[PBEsol] sodium scandium silver chloride NaScAg2Cl6 (R3), under 3 GPa (remark: doubtful: two programs disagree under PBEsol): directional harmonic mean hole mass ⟨1/m_h*⟩⁻¹ = 2.330 m0
[r2SCAN] MgScNO (Pbcm), under 3 GPa (remark: doubtful): directional harmonic mean hole mass ⟨1/m_h*⟩⁻¹ = 0.510 m0
[r2SCAN+rVV10] ruthenium tetroxide (C2/c) (remark: doubtful): directional harmonic mean hole mass ⟨1/m_h*⟩⁻¹ = 2.363 m0
[AM05] cesium cadmium cobalt hydride CsCdCoH6 (P312) (remark: doubtful): directional harmonic mean hole mass ⟨1/m_h*⟩⁻¹ = 8.201 m0
[PBEsol] CaIrO3-type magnesium metagermanate, under 8 GPa: directional harmonic mean hole mass ⟨1/m_h*⟩⁻¹ = 1.727 m0
[mTASK] beryllium cadmium mercury selenide BeCdHgSe3 (P3m1): directional harmonic mean hole mass ⟨1/m_h*⟩⁻¹ = 0.350 m0
[r2SCAN] Bi2TeO6 (Cmce): directional harmonic mean hole mass ⟨1/m_h*⟩⁻¹ = 2.716 m0, median energy of optical excitations = 7.382 eV
[BEEF-vdW] BaSiSb2O8 (C2/m), on the lattice of BaSiP2O8 (remark: doubtful): directional harmonic mean hole mass ⟨1/m_h*⟩⁻¹ = 1.454 m0